Calculated properties

gaseous Li(MeCp), name: (methylcyclopentadienyl)lithium by binary-encounter-Bethe (BEB) theory on G0W0 levels//ωB97X-D3(BJ) (remark: not checked against measurements) => Maxwellian EII rate coefficient at kT_e = 2 eV 1.2e-15 m³/s, Maxwellian EII rate coefficient at kT_e = 3 eV 6.7e-15 m³/s, Maxwellian EII rate coefficient at kT_e = 5 eV 3.3e-14 m³/s, Maxwellian EII rate coefficient at kT_e = 10 eV 1.4e-13 m³/s
gaseous MnI(CO)3, name: tricarbonyliodomanganese by binary-encounter-Bethe (BEB) theory on G0W0 levels//ωB97X-D3(BJ) (remark: not checked against measurements; a ground state's spin is unsure) => Maxwellian EII rate coefficient at kT_e = 2 eV 5.6e-16 m³/s, Maxwellian EII rate coefficient at kT_e = 3 eV 3.9e-15 m³/s, Maxwellian EII rate coefficient at kT_e = 5 eV 2.3e-14 m³/s, Maxwellian EII rate coefficient at kT_e = 10 eV 1.1e-13 m³/s
gaseous TaHF2, name: difluorohydridotantalum by binary-encounter-Bethe (BEB) theory on G0W0 levels//ωB97X-D3(BJ) (remark: not checked against measurements; a ground state's spin is unsure) => Maxwellian EII rate coefficient at kT_e = 2 eV 3.7e-16 m³/s, Maxwellian EII rate coefficient at kT_e = 3 eV 2.3e-15 m³/s, Maxwellian EII rate coefficient at kT_e = 5 eV 1.2e-14 m³/s, Maxwellian EII rate coefficient at kT_e = 10 eV 5.6e-14 m³/s
gaseous W(O)Et4, name: tetraethyloxotungsten by binary-encounter-Bethe (BEB) theory on G0W0 levels//ωB97X-D3(BJ) (remark: not checked against measurements) => Maxwellian EII rate coefficient at kT_e = 2 eV 8.8e-16 m³/s, Maxwellian EII rate coefficient at kT_e = 3 eV 6.9e-15 m³/s, Maxwellian EII rate coefficient at kT_e = 5 eV 4.5e-14 m³/s, Maxwellian EII rate coefficient at kT_e = 10 eV 2.3e-13 m³/s
gaseous Zr(MeCp)Me(OMe), name: methoxo(methyl)(methylcyclopentadienyl)zirconium by binary-encounter-Bethe (BEB) theory on G0W0 levels//ωB97X-D3(BJ) (remark: not checked against measurements) => Maxwellian EII rate coefficient at kT_e = 2 eV 2.1e-15 m³/s, Maxwellian EII rate coefficient at kT_e = 3 eV 1.1e-14 m³/s, Maxwellian EII rate coefficient at kT_e = 5 eV 5.2e-14 m³/s, Maxwellian EII rate coefficient at kT_e = 10 eV 2.3e-13 m³/s
gaseous Nb(NMe2)3, name: tris(dimethylamido)niobium by binary-encounter-Bethe (BEB) theory on G0W0 levels//ωB97X-D3(BJ) (remark: not checked against measurements) => Maxwellian EII rate coefficient at kT_e = 2 eV 2.8e-15 m³/s, Maxwellian EII rate coefficient at kT_e = 3 eV 1.4e-14 m³/s, Maxwellian EII rate coefficient at kT_e = 5 eV 6.4e-14 m³/s, Maxwellian EII rate coefficient at kT_e = 10 eV 2.7e-13 m³/s
gaseous tmeda, name: tetramethylethylenediamine by binary-encounter-Bethe (BEB) theory on G0W0 levels//ωB97X-D3(BJ) (remark: not checked against measurements) => Maxwellian EII rate coefficient at kT_e = 2 eV 7e-16 m³/s, Maxwellian EII rate coefficient at kT_e = 3 eV 4.9e-15 m³/s, Maxwellian EII rate coefficient at kT_e = 5 eV 3e-14 m³/s, Maxwellian EII rate coefficient at kT_e = 10 eV 1.6e-13 m³/s
gaseous FeF3, name: iron trifluoride by binary-encounter-Bethe (BEB) theory on Hartree-Fock orbitals with an ωB97M-V threshold (remark: not checked against measurements) => Maxwellian EII rate coefficient at kT_e = 2 eV 1e-17 m³/s, Maxwellian EII rate coefficient at kT_e = 3 eV 1.9e-16 m³/s
gaseous Ir(NMe2)3, name: tris(dimethylamido)iridium by binary-encounter-Bethe (BEB) theory on G0W0 levels//ωB97X-D3(BJ) (remark: not checked against measurements) => Maxwellian EII rate coefficient at kT_e = 2 eV 2.8e-15 m³/s, Maxwellian EII rate coefficient at kT_e = 3 eV 1.4e-14 m³/s, Maxwellian EII rate coefficient at kT_e = 5 eV 6.8e-14 m³/s, Maxwellian EII rate coefficient at kT_e = 10 eV 2.9e-13 m³/s
gaseous HfCp(OH), name: (cyclopentadienyl)(hydroxo)hafnium by binary-encounter-Bethe (BEB) theory on G0W0 levels//ωB97X-D3(BJ) (remark: not checked against measurements; spin-contaminated) => Maxwellian EII rate coefficient at kT_e = 2 eV 2.9e-15 m³/s, Maxwellian EII rate coefficient at kT_e = 3 eV 1.2e-14 m³/s, Maxwellian EII rate coefficient at kT_e = 5 eV 4.8e-14 m³/s, Maxwellian EII rate coefficient at kT_e = 10 eV 1.8e-13 m³/s
gaseous SnCl(NH2), name: amidochlorotin by binary-encounter-Bethe (BEB) theory on G0W0 levels//ωB97X-D3(BJ) (remark: not checked against measurements) => Maxwellian EII rate coefficient at kT_e = 2 eV 4.2e-16 m³/s, Maxwellian EII rate coefficient at kT_e = 3 eV 3.2e-15 m³/s, Maxwellian EII rate coefficient at kT_e = 5 eV 1.9e-14 m³/s, Maxwellian EII rate coefficient at kT_e = 10 eV 8.8e-14 m³/s
gaseous Hf(NHMe)(NMe2)3, name: tris(dimethylamido)(methylamido)hafnium by binary-encounter-Bethe (BEB) theory on Hartree-Fock orbitals with an ωB97M-V threshold (remark: not checked against measurements) => Maxwellian EII rate coefficient at kT_e = 2 eV 1.2e-15 m³/s, Maxwellian EII rate coefficient at kT_e = 3 eV 7.6e-15 m³/s, Maxwellian EII rate coefficient at kT_e = 5 eV 4.4e-14 m³/s, Maxwellian EII rate coefficient at kT_e = 10 eV 2.2e-13 m³/s
gaseous PtMe(cod), name: (1,5-cyclooctadiene)(methyl)platinum by binary-encounter-Bethe (BEB) theory on G0W0 levels//ωB97X-D3(BJ) (remark: not checked against measurements) => Maxwellian EII rate coefficient at kT_e = 2 eV 2.1e-15 m³/s, Maxwellian EII rate coefficient at kT_e = 3 eV 1.2e-14 m³/s, Maxwellian EII rate coefficient at kT_e = 5 eV 6e-14 m³/s, Maxwellian EII rate coefficient at kT_e = 10 eV 2.6e-13 m³/s
gaseous Ir(iPr-amd), name: (N,N'-diisopropylacetamidinato)iridium by binary-encounter-Bethe (BEB) theory on G0W0 levels//ωB97X-D3(BJ) (remark: not checked against measurements) => Maxwellian EII rate coefficient at kT_e = 2 eV 4.7e-15 m³/s, Maxwellian EII rate coefficient at kT_e = 3 eV 2e-14 m³/s, Maxwellian EII rate coefficient at kT_e = 5 eV 8.4e-14 m³/s, Maxwellian EII rate coefficient at kT_e = 10 eV 3.3e-13 m³/s
gaseous Ni(CO)2(N2), name: dicarbonyl(dinitrogen)nickel by binary-encounter-Bethe (BEB) theory on G0W0 levels//ωB97X-D3(BJ) (remark: not checked against measurements) => Maxwellian EII rate coefficient at kT_e = 2 eV 5.1e-16 m³/s, Maxwellian EII rate coefficient at kT_e = 3 eV 3e-15 m³/s, Maxwellian EII rate coefficient at kT_e = 5 eV 1.6e-14 m³/s, Maxwellian EII rate coefficient at kT_e = 10 eV 7.9e-14 m³/s